Compound  Case  Theory  Remark  Result
S diffusion along the coincidence interface of Mo(110) with Ti-terminated TiN(111)  matched at 14:13 surface cells, rotated by 0.8°, TiN strained by 0.2% and -2.7%  RPBE  the same calculation in r2SCAN missed its lab check; an idealized interface  diffusion barrier of the S interstitial or interstitialcy along [-111] 2.32 eV; diffusion barrier of the S interstitial or interstitialcy along [1-12] 2.32 eV
S diffusion along the Σ9 (221)[1-10] STGB in fcc Rh  -  PBEsol  the same calculation in r2SCAN missed its lab check; may depend on the cell's width  diffusion barrier of the S interstitial or interstitialcy along [11-4] 3.25 eV